a single Mn adatom at a close-packed step of Ir(100) was studied in transition-state theory on PBEsol with r2SCAN+rVV10's prefactor (remark: the same calculation in r2SCAN+rVV10 missed its lab check on barriers), where its hopping rate per path for step descent at 25 °C equals 7e-08 s⁻¹, its hopping rate per path for step descent at 100 °C equals 0.00065 s⁻¹, its hopping rate per path for step descent at 250 °C equals 22 s⁻¹ and its hopping rate per path for step descent at 400 °C equals 7200 s⁻¹.
N on B's site next to O on N's site in h-BN (P63/mmc) (at the measured lattice, charge 0, spin 1/2, about Cs symmetry, nucleus: B with 3 N at 1.46 to 1.48 Å, 2.49 Å from the atom with the most spin, mean of 2 alike) was studied in HSE (remark: in a test radical the isotropic part was over 25% off the all-electron value), where its boron-11 hyperfine tensor eigenvalue closest to zero equals 7.40 MHz, its intermediate-magnitude principal value of A(¹¹B) equals 9.93 MHz, its largest-magnitude principal value of the ¹¹B hyperfine tensor equals 16.8 MHz and its core polarisation term of the ¹¹B isotropic HFCC equals -3.32 MHz.
Within DD-PBE0 on HSE06 geometries, C on O's site next to Sr on Zr's site in monoclinic ZrO2 (P21/c) (charge +1, spin 1/2, on the O site with 3 Zr at a mean 2.09 Å, about C1 symmetry, nucleus: O with 4 Zr at 2.13 to 2.28 Å, 3.09 Å from the atom with the most spin) (remark: this charge is never the stable one) is found to have an isotropic part of the ¹⁷O hyperfine tensor of -5.72 MHz, a uniaxial hyperfine constant b of the oxygen-17 nucleus (A∥ = a + 2b) of -4.31 MHz, an electric quadrupole interaction constant eQV_zz/h of O-17 of 0.39 MHz and an atomic spin population (Voronoi partitioning) of 0.032 electrons.
Within B3LYP-D4/C-PCM, the second intermediate in the aqueous cleavage of the Si-H bond of Si(OSiH3)(SiH3)2-H (a cluster model of silicon's native oxide) by HF with H3O⁺ (3 further explicit waters, etchant at 1 mol/L, its parts already together, associative path; at this point: adduct) is found to have a silicon–hydrogen separation along the bond to the leaving group of 1.479 Å, a Si–F bond distance (new bond) of 2.012 Å and an angle between the newly bound group and the leaving group at the reaction center of 85 deg.
Within ωB97M-V/C-PCM//B3LYP-D4, the aqueous cleavage of the Si-N bond of Si(NHSiH3)F2-NHSiH3 (a cluster model of silicon nitride) by H2PO4⁻ (3 further explicit waters, etchant at 1 mol/L, associative path) (remark: this method missed its lab check) is found to have a G(product complex) − G(separated reactants) at 25 °C of -35.1 kJ mol⁻¹.
Cd_B substitutional defect at a 90° Shockley partial with As core in cubic BAs (F-43m, cubic) (Burgers vector 1/6⟨112⟩, line along ⟨110⟩, glide plane (111), core structure: glide set, with the double-period reconstruction, one defect per 13.5 Å of line) was studied in HSE06 on r2SCAN geometries (remark: the same calculation in r2SCAN missed its lab check in Si; includes the potential of a charged line, which depends on the cell), where its defect–dislocation interaction energy, attraction counted as positive, Fermi energy 0.13 eV above the valence band edge equals 2.37 eV and its defect–dislocation interaction energy, attraction counted as positive, Fermi energy 0.89 eV above the valence band edge equals 2.49 eV.
The hafnium recoil atom in HfO2 (monoclinic baddeleyite structure, axes a < b < c, β = 99°, bonded to 7 O, 192-atom cell at 0 K, kicked along [-0.6 -0.44 1], 25° from pointing at a bonded neighbour, on a line that passes 0.9 Å from the O atom 2.0 Å ahead, one trajectory after a recoil of 17.2 eV) was studied in PBEsol on r2SCAN geometries (remark: not checked against measurements; may be off, as a trajectory didn't conserve energy well), where its trajectory maximum of E_pot − E_pot(perfect crystal) equals 11.32 eV.
Within transition-state theory on RPBE//r2SCAN+rVV10, the ligand transfer F* + SiCl4 → Cl* + SiFCl3, which hands Cl to a top Hf atom (originally bonded to 6 F; already with 2 Cl in place of as many F) on HfF4(100) slab (1.52 nm² cell) (remark: r2SCAN+rVV10 missed its lab check on barriers) is found to have a log10 of the rate per empty site in s⁻¹ for gas-phase reactant at 1 Torr crossing the barrier at 150 °C of -29.8, a log10 of the rate per empty site in s⁻¹ for gas-phase reactant at 1 Torr crossing the barrier at 250 °C of -24.1 and a log10 of the rate per empty site in s⁻¹ for gas-phase reactant at 1 Torr crossing the barrier at 350 °C of -20.2.
An O atom (bonded to 2 In, 1 Ga and 1 Zn; 3.94 Å from the defect) at an O vacancy holding one H (charge -1; as H on metal; the missing O was bonded to 1 Ga and 2 Zn; nearest metals Zn at 1.4 Å, Ga at 1.8 Å, Zn at 2.0 Å, Zn at 3.4 Å and In at 3.6 Å) in In-Ga-Zn oxide (amorphous, 1:1:4 metal atomic ratio) was studied in r²SCAN (remark: not checked against measurements; a learned potential made the glass; it may ionize in a larger cell; metals trap two of the electrons, and in HSE06 such forms are almost never as stable as charge +1; without the cell's charged background, about 0.2 eV higher per unit of positive charge; with the core hole its sign may differ), where its ΔEB(O 1s, initial state) with respect to the pristine-film O average equals 0.50 eV and its O 1s binding energy shift in the initial-state approximation, relative to the same atom without the defect equals -0.05 eV.
Within transition-state theory on rev-vdW-DF2, a single Pb adatom on the adsorbate-free Ti-terminated TiN(111) face (remark: the same calculation in r2SCAN+rVV10 missed its lab check on barriers; the search for paths was incomplete; a saddle lies slightly off the traced path; the program warned about an electronic state) is found to have a per-path rate constant for hopping in the lowest-barrier direction at 25 °C of 4.5e+10 s⁻¹.
Within PBEsol ΔSCF on r2SCAN+rVV10 geometries, an O atom (bonded to H and C, and to Pt of the surface) of intact adsorbed iPrOH on bare Pt(111) (coverage 0.94 per nm²) is found to have an EB(O 1s) (EF = 0, calibrated to one experimental line) of 532.15 eV.
Within optB86b-vdW, a bilayer of BiTeI (Te-Bi-I from the bottom) in AbC BcA stacking (sites lettered from the bottom, anions in capitals) (remark: not checked against measurements) is found to have an electrostatic potential difference (vacuum above minus vacuum below) of -778.7 mV, an interlayer shear mode frequency in the rigid-layer approximation of 10.5 cm⁻¹ and an interlayer breathing frequency ωLB in the rigid-layer model of 21.6 cm⁻¹.